Simulation summary

germanium-I, Au_{Ge} center, at the measured lattice, charge 0, spin 1/2, about Cs symmetry, nucleus: Ge with 4 Ge at 2.45 to 2.49 Å, 4.55 Å from the atom with the most spin, mean of 2 alike | r2SCAN on HSE06 geometries (remark: sensitive to the k-mesh; rough, as it's sensitive to the k-mesh; the isotropic part lacks core polarization) | isotropic ⁷³Ge hyperfine constant: -4.97 MHz | anisotropic ⁷³Ge hyperfine coupling constant b (A∥ = a + 2b): -1.03 MHz
rutile GeO2 (space group P42/mnm), N on O's site next to N on O's site, charge +1, spin 1/2, about C1 symmetry, nucleus: Ge with 5 O at 1.87 to 1.89 Å and 1 N at 2.08 Å, 3.11 Å from the atom with the most spin | DD-PBE0 on HSE06 geometries (remark: this charge is never the stable one; the isotropic part lacks core polarization) | isotropic ⁷³Ge hyperfine constant: -22.2 MHz | anisotropic ⁷³Ge hyperfine coupling constant b (A∥ = a + 2b): -1.87 MHz
zincblende SiGe, Y_{Si} center, an ordered alloy, charge 0, spin 1/2, about Cs symmetry, nucleus: Ge with 4 Si at 2.40 to 2.42 Å, 3.24 Å from the atom with the most spin | hybrid DFT (HSE06) (remark: sensitive to the k-mesh; rough, as it's sensitive to the k-mesh; the isotropic part lacks core polarization) | isotropic ⁷³Ge hyperfine constant: -12.4 MHz | anisotropic ⁷³Ge hyperfine coupling constant b (A∥ = a + 2b): -1.02 MHz